Simulation summary

Q: What does rev-vdW-DF2 give for the band of the O-H stretch of hydrogen-bonded OH bonded to Si (one mode per cell) at the reacting site before the step O-H* + O-Hf(NEtMe)3* → (O)2Hf(NEtMe)2* + HNEtMe (earlier: Hf(NEtMe)4 binds at O-H and loses NEtMe as HNEtMe) on amorphous SiO₂ surface with 4.1 OH groups per nm² (in-plane cell area of 1.5 nm²) (remark: not checked against measurements; one small patch, and a learned potential made the glass)?
A: The per-cell infrared absorption intensity for light polarized normal to the surface is 280 km/mol.

Q: What does r2SCAN meta-GGA give for a Zn atom (neighbours O at 1.98, 1.98, 2.00 and 2.27 Å; nearest metal Ga at 2.83 Å; 2.04 Å from the defect) at an O vacancy (charge +1; the missing O was bonded to 1 In and 2 Zn; nearest metals Zn at 2.0 Å, Zn at 2.3 Å, In at 2.3 Å, Ga at 3.3 Å and Ga at 3.5 Å) in amorphous 1:1:2 indium-gallium-zinc oxide (remark: not checked against measurements; a learned potential made the glass; it may ionize in a larger cell; the isotropic part lacks core polarization; this form is never the stable one in HSE06)?
A: The zinc-67 isotropic hyperfine constant is 65.5 MHz, the zinc-67 principal hyperfine parameter A of smallest magnitude is 63.8 MHz, the principal ⁶⁷Zn HFCC (middle in magnitude) is 64.7 MHz and the largest-magnitude ⁶⁷Zn A-tensor principal component is 68.0 MHz.

Q: What does r2SCAN meta-GGA give for ZrO₂ in space group Pca2₁ (No. 29) ((111) film with εxx = εyy = +3% in the film plane, monodomain, index 1 for the long axis, index 3 for the polarization direction relative to fluorite) (remark: not checked against measurements)?
A: The elastic modulus C44 is 71 GPa, the elastic modulus C55 is 23 GPa and the elastic modulus C66 is 76 GPa.

Task: estimate the rev-vdW-DF2//r2SCAN+rVV10 result for the reaction Hf(MeCp)2Me(OMe) → C14H19HfO* + H* (by C-H scission; Hf(MeCp)2Me(OMe) = methoxo(methyl)bis(methylcyclopentadienyl)hafnium) at a full inhibitor layer of pyridine (bound by pyridine → pyridine*; 2.5 per nm²) on bare ruthenium(0001) (A = 1.57 nm² per cell) (remark: not checked against measurements; the inhibitors move aside, over an unknown barrier).
Answer: energy of the transition state with respect to the separated reactants 0.63 eV, activation barrier relative to the adsorbed state 1.38 eV, ΔE‡ shift of the TS level by the inhibitor (inhibited − uninhibited, best site on each) 2.36 eV and ΔE_rxn (separated reactants → adsorbed products) -0.47 eV